Computed values

Tl$_5$MnCl$_8$ (space group Cmmm, no. 65) by r²SCAN+U+rVV10 → magnetic moment 0.00 μB per atom
Rb$_2$PdBr$_4$Cl$_2$ (space group I4/mmm, no. 139) by r²SCAN+rVV10 → electrons per atom (filled shells, Rb 4p) 6.0, band centre from the valence band top (filled shells, Rb 4p) -9.22 eV, electrons per atom (filled shells, Pd 4d) 8.4, band centre from the valence band top (filled shells, Pd 4d) -3.76 eV, electrons per atom (filled shells, Br 4p) 5.4, band centre from the valence band top (filled shells, Br 4p) -1.66 eV
Na$_3$TmY$_2$S$_6$ (space group C2/m, no. 12) by r2SCAN → electron effective mass 0.57 electron masses
CmS$_2$Br$_2$ (space group C2/m, no. 12) by r²SCAN+rVV10 → electron mass within layers 13 m_e, electron density of states mass 13 m_e, effective density of conduction states at 300 K 1.1e+21 per cm³, distance to the next conduction band of its spin 1.50 eV, hole mass 17 m_e, hole mass within layers 26 m_e
RbNaTl$_2$Br$_8$ (space group I$\bar{4}$, no. 82) by r²SCAN+rVV10 → formation energy -1.01 eV per atom
C$_8$H$_7$O$_9$Tb (space group P$\bar{1}$, no. 2) by r²SCAN+rVV10 → electron effective mass 3.80 electron masses
Mg$_5$Pd$_3$Ag (space group P6$_3$/mcm, no. 193) by r2SCAN → width of hyperbolic range 0.00 eV, mean interband ε2 from 800 to 2500 nm 32
Ti$_2$RuGa$_3$ (space group P6$_3$/mmc, no. 194) by r2SCAN → resistivity times mean free path along worst axis 46.0 ×10⁻¹⁶ Ω m²
ZnGa$_4$Al$_4$ (space group I4/mmm, no. 139) by r2SCAN → electrons per atom (filled shells, Al 3p) 2.0, band centre from the Fermi level (filled shells, Al 3p) -4.82 eV
LaGaBi$_2$ (space group P4/mmm, no. 123) by r²SCAN+rVV10 → width of hyperbolic range 0.00 eV, mean interband ε2 from 800 to 2500 nm 46
Cu$_2$CoGeSe$_4$ (space group Pmn2$_1$, no. 31) by r2SCAN → electron mass (along c) 1.8 m_e, electron mass (along a) 2.7 m_e, electron mass (along b) 3.7 m_e
Sc$_3$IrZn$_2$ (space group Cmmm, no. 65) by r2SCAN → nearest neighbours (Sc–Ir) 2.76 Å, nearest neighbours (Sc–Zn) 2.85 Å
Na3Mn2USe6 (space group C2/m) by r2SCAN → magnetisation 0.46 T
FrCoCl$_3$ (space group P6$_3$/mmc, no. 194) by r²SCAN+U+rVV10 → sizes of spin moments (with spin-orbit coupling, Co) 2.66 μB
HfTcRhSn (space group F$\bar{4}$3m, no. 216) by r2SCAN → colour CIELAB (L*) 77, colour CIELAB (a*) 2, colour CIELAB (b*) 1, colour CIELAB (C*) 3
Sr2Pt3InSi4 (space group P-4m2) by r2SCAN → interband ε2 (3 eV) 11, interband ε2 (5 eV) 7.8
C5H7N11O6 (space group P-1) by r²SCAN+rVV10 shifted to the HSE06 gap → refractive index at long wavelengths 1.79, electronic permittivity 3.20, refractive index at 589 nm 1.84, birefringence at long wavelengths 0.303, birefringence at 589 nm 0.326, Abbe number 19
CsNaNpBr6 (space group P-31c) by r²SCAN+U → band centre from the valence band top (filled shells, Br 4p) -1.02 eV
Mg4PdZn (space group I422) by r2SCAN → shear modulus 21.1 GPa, Young's modulus 56.9 GPa, Poisson ratio 0.35, density 3.94 g/cm³, hydrostatic bulk modulus 62.4 GPa, universal anisotropy index 5.6
Pt$_2$As (space group C2/m, no. 12) by r2SCAN → reflectance (450 nm) 52 %, reflectance (550 nm) 53 %, reflectance (633 nm) 59 %, reflectance (650 nm) 60 %
K$_3$Ba$_2$UO$_6$ (space group C2/m, no. 12) by r²SCAN+U shifted to the HSE06 gap → onset of direct absorption at 1 per μm 3.93 eV, computed onset above band gap 0.42 eV, onset of direct absorption at 10 per μm 5.49 eV, direct absorption at 589 nm 0.00 per μm, efficiency of an ideal solar cell 0.5 μm thick by direct absorption 0.2 %
Sr2CaZn9 (space group R-3m) by r2SCAN → elastic constant (C11) 80.9 GPa, elastic constant (C12) 41.4 GPa, elastic constant (C13) 33.9 GPa, elastic constant (C33) 103 GPa, elastic constant (C44) 22.1 GPa, elastic constant (C14) -3.3 GPa
CsCl-type GdCd (space group Pm$\bar{3}$m, no. 221) by r2SCAN → shear modulus 25.3 GPa, Young's modulus 66.1 GPa, Poisson ratio 0.31, density 8.44 g/cm³, hydrostatic bulk modulus 57.4 GPa, universal anisotropy index 2.1
Sc$_2$Ag$_{12}$Al$_7$ (space group P$\bar{3}$, no. 147) by r2SCAN → resistivity times mean free path along worst axis 22.9 ×10⁻¹⁶ Ω m²